First-principles data

beta-Li3TaO4 [C2/c]; r²SCAN; κ_L along a at room temperature (BTE, r2SCAN): 2.88 W m⁻¹ K⁻¹; component of the lattice thermal conductivity tensor along b at room temperature (DFT-r2SCAN, BTE): 2.89 W m⁻¹ K⁻¹; phonon thermal conductivity along the c axis at room temperature from r2SCAN Boltzmann transport calculations: 3.07 W m⁻¹ K⁻¹; mean free path above which phonons carry half of the heat at room temperature (Boltzmann transport, r²SCAN): 28.3 nm; r2SCAN-BTE orientationally averaged lattice thermal conductivity at room temperature in the isotopically pure limit: 2.96 W m⁻¹ K⁻¹; r2SCAN four-phonon scattering fraction for heat-carrying modes at room temperature: 7 %
Li2InAl [F-43m]; r2SCAN, from the optical spectrum; Drude plasma energy ħω_p: 2.50 eV
Ba₅In₂Se₈ [Cmcm, No. 63]; r2SCAN+rVV10; ΔH_f: -1.78 eV atom⁻¹
Au₃Rb₃Zn₄ [P2₁/m, No. 11], (10-1) face; r²SCAN; vacuum work function: 2.94 eV
BaRu₂Si₂ [Fddd, No. 70], (110) face; r²SCAN; vacuum work function: 3.82 eV
O₁₄Si₄SrTa₂ [P2₁, No. 4]; r²SCAN; ΔH_f: -3.12 eV atom⁻¹
HV₂ [P4₂/mnm, No. 136]; r²SCAN; magnetic moment: 0.00 μ_B/atom
B₄CoEr [Cmmm, No. 65]; r²SCAN (remark: 4f moments left out); magnetic moment: 0.00 μ_B/atom
Dy₂O₂S [P-3m1, No. 164]; r²SCAN; shear elastic modulus: 73 GPa; Young's modulus (Y): 184 GPa
AuB₃HfMg [P-3m1, No. 164]; r²SCAN; B_0: 163 GPa
Bi₂Li₆SrTe [R3m, No. 160], temperature: 600, bands: hse06, carriers: electrons, doping: 19; strained cells' stresses (r2SCAN+rVV10); longitudinal elastic stiffness given to AMSET: 60 GPa
CdLu₂S₄ thiospinel; an independent-particle absorption spectrum (r2SCAN+rVV10, shifted to HSE06's gap); calculated energy of the absorption threshold above the fundamental gap: 0.32 eV; birefringence value (Δn) at λ = 589 nm: 0.000; 589 nm refractive index: 2.52